First-principles data

## KMnSbI$_{6}$ (No. 149), neutral vacant iodine site, 27 atoms/cell
GGA-PBEsol results
total spin magnetic moment of the cell: 16 Bohr magnetons
max. atomic spin moment m$_{s}$: 4.454 Bohr magnetons

## RuRhCo (I4mm), neutral Ru vacancy, 27-atom cell
r2SCAN+rVV10 results
remark: doubtful
total spin magnetic moment of the cell: 21.36 Bohr magnetons

## Ga5AlP4Sb2 (Pmm2), Ge substituting for P (next to 4 Ga), 1 in 8
r2SCAN+rVV10 results
remark: doubtful
total spin magnetic moment of the cell: 0.333 Bohr magnetons
max. atomic spin moment m$_{s}$: 0.052 Bohr magnetons

## Mg$_{2}$SiO$_{4}$ (No. 36), gold substituting for silicon, 1 in every 10 substituted
LDA results
total spin magnetic moment of the cell: 1.001 Bohr magnetons
max. atomic spin moment m$_{s}$: 0.393 Bohr magnetons

## tetragonal SrTiO3 (I4/mcm), Re substituting for Sr, 1 in 8
optB88-vdW results
remark: doubtful: the moment doesn't fit the electron count, so bands are partly filled on this k-mesh
total spin magnetic moment of the cell: 2.547 Bohr magnetons
max. atomic spin moment m$_{s}$: 1.893 Bohr magnetons

## Mg$_{5}$ZnO$_{6}$ (No. 123), gold substituting for zinc, 1 in every 4 substituted
r2SCAN+D4 results
remark: doubtful
total spin magnetic moment of the cell: 0.375 Bohr magnetons
max. atomic spin moment m$_{s}$: 0.198 Bohr magnetons

## Zr2TiS6 (P-3m1), N substituting for S (site 2 of 3), 1 in 24
DD-PBE0 results
remark: doubtful
total spin magnetic moment of the cell: 0.500 Bohr magnetons
max. atomic spin moment m$_{s}$: 0.138 Bohr magnetons

## Mo$_{4}$Se$_{3}$Te$_{5}$ (No. 6), aluminum substituting for molybdenum (site 4 of 4), with 12.5% aluminum
rev-vdW-DF2 results
remark: doubtful: the moment doesn't fit the electron count, so bands are partly filled on this k-mesh
total spin magnetic moment of the cell: 0.556 Bohr magnetons
max. atomic spin moment m$_{s}$: 0.183 Bohr magnetons

## B3 ZnO, iron substituting for zinc, 1 in every 16 substituted
r2SCAN+rVV10 results
remark: doubtful: the moment doesn't fit the electron count, so bands are partly filled on this k-mesh
total spin magnetic moment of the cell: 4.477 Bohr magnetons
max. atomic spin moment m$_{s}$: 3.638 Bohr magnetons

## MgV2Cl6 (C2/m), neutral Cl vacancy (next to 2 Mg and 1 V), 27-atom cell
r2SCAN+D3(BJ) results
remark: not the ground state
total spin magnetic moment of the cell: 19 Bohr magnetons
max. atomic spin moment m$_{s}$: 2.826 Bohr magnetons

## Ni$_{3}$Se$_{4}$O$_{10}$Cl$_{2}$ (No. 12), bismuth substituting for selenium, 1 in every 8 substituted
r2SCAN+rVV10 results
remark: not the ground state
total spin magnetic moment of the cell: 11 Bohr magnetons
max. atomic spin moment m$_{s}$: 1.655 Bohr magnetons

## zinc-blende HgSe (F-43m), Ir substituting for Hg, 1 in 16
AM05 results
remark: doubtful: the moment doesn't fit the electron count, so bands are partly filled on this k-mesh
total spin magnetic moment of the cell: 1.598 Bohr magnetons
max. atomic spin moment m$_{s}$: 0.696 Bohr magnetons

## Cd$_{2}$Zn$_{3}$Se$_{5}$ (No. 8), iron substituting for zinc (site 1 of 2), 1 in every 9 substituted
LDA results
remark: doubtful: the moment doesn't fit the electron count, so bands are partly filled on this k-mesh
total spin magnetic moment of the cell: 4.111 Bohr magnetons
max. atomic spin moment m$_{s}$: 3.425 Bohr magnetons

## Zn$_{8}$SeTe$_{7}$ (No. 156), neutral vacant zinc site (site 3 of 8), 48 atoms/cell
r²SCAN results
remark: doubtful: the moment doesn't fit the electron count, so bands are partly filled on this k-mesh
total spin magnetic moment of the cell: 1.236 Bohr magnetons
max. atomic spin moment m$_{s}$: 0.193 Bohr magnetons

## SnSi5C6 (Pmm2), neutral C vacancy (site 1 of 4), 72-atom cell
LDA results
remark: doubtful
total spin magnetic moment of the cell: 0.003 Bohr magnetons

## KLiRhF6 (P312), neutral H interstitial, 27-atom cell
r2SCAN+rVV10 results
total spin magnetic moment of the cell: 2 Bohr magnetons
max. atomic spin moment m$_{s}$: 0.673 Bohr magnetons